First-principles data

Within DFT (r2SCAN), La6SbTe3S2 (C2/m) is found to have an E_f of -1.98 eV/atom.